Calculated properties

hexagonal Hf₄GeC₃ [P6₃/mmc] / r²SCAN / imaginary part of the interband dielectric function at 3 eV 12 / imaginary part of the interband dielectric function at 5 eV 8.2
monoclinic Mg₈NiGa₂ [C2/m] / r²SCAN / imaginary part of the interband dielectric function at 0.5 eV 72 / imaginary part of the interband dielectric function at 0.75 eV 40 / imaginary part of the interband dielectric function at 1 eV 35 / imaginary part of the interband dielectric function at 1.25 eV 43 / imaginary part of the interband dielectric function at 1.5 eV 49 / imaginary part of the interband dielectric function at 2 eV 32
orthorhombic Y₃Mg₂Rh₃Zn [Amm2] / r²SCAN / imaginary part of the interband dielectric function at 3 eV 13 / imaginary part of the interband dielectric function at 5 eV 5.5
orthorhombic Ir₃PtCu₂B₃ [Amm2] / r²SCAN / imaginary part of the interband dielectric function at 3 eV 14 / imaginary part of the interband dielectric function at 5 eV 9.6
LaZr2Si4 [Immm] / r²SCAN / imaginary part of the interband dielectric function at 3 eV 12 / imaginary part of the interband dielectric function at 5 eV 12
MgRhAgIn [F-43m] / r²SCAN / imaginary part of the interband dielectric function at 3 eV 8.8 / imaginary part of the interband dielectric function at 5 eV 5.0
tetragonal TiMnCo₂Pt₂Al₂ [P4̄m2] / r²SCAN / imaginary part of the interband dielectric function at 0.5 eV 25 / imaginary part of the interband dielectric function at 0.75 eV 12 / imaginary part of the interband dielectric function at 1 eV 7.1 / imaginary part of the interband dielectric function at 1.25 eV 9.3 / imaginary part of the interband dielectric function at 1.5 eV 14 / imaginary part of the interband dielectric function at 2 eV 21
tetragonal MgMoRh₂ [P4/mmm] / r²SCAN / imaginary part of the interband dielectric function at 0.5 eV 24 / imaginary part of the interband dielectric function at 0.75 eV 29 / imaginary part of the interband dielectric function at 1 eV 37 / imaginary part of the interband dielectric function at 1.25 eV 43 / imaginary part of the interband dielectric function at 1.5 eV 38 / imaginary part of the interband dielectric function at 2 eV 28
orthorhombic CaInGa₃ [Pmn2₁] / r²SCAN / imaginary part of the interband dielectric function at 3 eV 15 / imaginary part of the interband dielectric function at 5 eV 5.0
hexagonal La₃Rh₂PtSn₃ [P6̄2m] / r²SCAN / imaginary part of the interband dielectric function at 0.5 eV 26 / imaginary part of the interband dielectric function at 0.75 eV 10 / imaginary part of the interband dielectric function at 1 eV 12 / imaginary part of the interband dielectric function at 1.25 eV 20 / imaginary part of the interband dielectric function at 1.5 eV 25 / imaginary part of the interband dielectric function at 2 eV 21
La2RhPt9 [Cmmm] / r²SCAN / imaginary part of the interband dielectric function at 3 eV 15 / imaginary part of the interband dielectric function at 5 eV 7.7
tetragonal Ir₂WAl [P4/mmm] / r²SCAN / imaginary part of the interband dielectric function at 3 eV 20 / imaginary part of the interband dielectric function at 5 eV 13
YMg2Ga3 [P-3m1] / r²SCAN / imaginary part of the interband dielectric function at 0.5 eV 66 / imaginary part of the interband dielectric function at 0.75 eV 59 / imaginary part of the interband dielectric function at 1 eV 37 / imaginary part of the interband dielectric function at 1.25 eV 32 / imaginary part of the interband dielectric function at 1.5 eV 25 / imaginary part of the interband dielectric function at 2 eV 23
CaIr6Ga12 [R-3m] / r²SCAN / imaginary part of the interband dielectric function at 3 eV 13 / imaginary part of the interband dielectric function at 5 eV 12
tetragonal Y₄Mg₃Fe [P4/mmm] / r²SCAN / imaginary part of the interband dielectric function at 3 eV 10 / imaginary part of the interband dielectric function at 5 eV 5.4
orthorhombic TaRh₆Pt₅ [Cmmm] / r²SCAN / imaginary part of the interband dielectric function at 0.5 eV 184 / imaginary part of the interband dielectric function at 0.75 eV 96 / imaginary part of the interband dielectric function at 1 eV 65 / imaginary part of the interband dielectric function at 1.25 eV 51 / imaginary part of the interband dielectric function at 1.5 eV 39 / imaginary part of the interband dielectric function at 2 eV 27
monoclinic ordered Y₃SiSe₁.₅S₀.₅ [C2/m] / r²SCAN / imaginary part of the interband dielectric function at 0.5 eV 8.5 / imaginary part of the interband dielectric function at 0.75 eV 3.1 / imaginary part of the interband dielectric function at 1 eV 2.6 / imaginary part of the interband dielectric function at 1.25 eV 4.5 / imaginary part of the interband dielectric function at 1.5 eV 7.0 / imaginary part of the interband dielectric function at 2 eV 8.2
tetragonal Au₂ZnAl [P4mm] / r²SCAN / imaginary part of the interband dielectric function at 0.5 eV 7.2 / imaginary part of the interband dielectric function at 0.75 eV 16 / imaginary part of the interband dielectric function at 1 eV 24 / imaginary part of the interband dielectric function at 1.25 eV 37 / imaginary part of the interband dielectric function at 1.5 eV 48 / imaginary part of the interband dielectric function at 2 eV 21
rhombohedral Rh₂Zn₅ [R3̄m] / r²SCAN / imaginary part of the interband dielectric function at 3 eV 11 / imaginary part of the interband dielectric function at 5 eV 9.3
Zr2Ag [Cmcm] / r²SCAN / imaginary part of the interband dielectric function at 3 eV 15 / imaginary part of the interband dielectric function at 5 eV 6.3
BaYMg4 [F-43m] / r²SCAN / imaginary part of the interband dielectric function at 0.5 eV 75 / imaginary part of the interband dielectric function at 0.75 eV 90 / imaginary part of the interband dielectric function at 1 eV 32 / imaginary part of the interband dielectric function at 1.25 eV 25 / imaginary part of the interband dielectric function at 1.5 eV 12 / imaginary part of the interband dielectric function at 2 eV 7.2
YNi2Sb2 [P4/nmm] / r²SCAN / imaginary part of the interband dielectric function at 3 eV 10 / imaginary part of the interband dielectric function at 5 eV 8.0
trigonal UCu₂P₂ [P3̄m1] / r²SCAN / imaginary part of the interband dielectric function at 3 eV 12 / imaginary part of the interband dielectric function at 5 eV 10
CaMgIr4 [F-43m] / r²SCAN / imaginary part of the interband dielectric function at 3 eV 11 / imaginary part of the interband dielectric function at 5 eV 6.1